DFT results

| formula | system | functional | remark | result |
|---|---|---|---|---|
| polar o-phase HfO<sub>2</sub> with Zr replacing 50% of the cations plane by plane, in adjacent cation planes normal to its b axis | unclamped Hf<sub>16</sub>Zr<sub>16</sub>O<sub>64</sub> supercell, homogeneous polarization inversion that interconverts the polar and nonpolar layers | LDA | the same calculation in r2SCAN+rVV10 missed its lab check; another path to the same state is lower; real films switch at far lower fields | intrinsic coercive field from the path's steepest slope (forward) 21.6 MV/cm; intrinsic coercive field from the path's steepest slope (backward) 21.8 MV/cm |
| InGaZnO<sub>4</sub> in the amorphous phase | Ga atom (bonded to 5 O; to 4 O without the defect; 2.40 Å from the defect) at interstitial H (charge -1; as a hydroxyl; nearest metals Ga at 2.3 Å, Ga at 2.4 Å, Zn at 2.4 Å, In at 2.6 Å and Zn at 2.7 Å) | LAK on r²SCAN geometries | such values missed their lab check; a learned potential made the glass; it may ionize in a larger cell; metals trap two of the electrons, and in HSE06 such forms are almost never as stable as charge +1; includes a lasting rearrangement of the glass | quadrupole coupling C_Q of ⁷¹Ga -13.3 MHz |
| an isolated pair of neutral S and Co atoms | lowest electronic state found, relative to the separate atoms | scalar-relativistic LDA | not checked against measurements | interaction energy (1.8 Å apart) -5.081 eV |
| CH<sub>3</sub>CF<sub>2</sub>CH<sub>3</sub> → CH<sub>3</sub>CFCH<sub>3</sub> + F (gas phase) | parent molecule: 2,2-difluoropropane | PBE0-D3(BJ)//ωB97X-D3(BJ) | not checked against measurements | bond dissociation energy at 0 K 5.02 eV |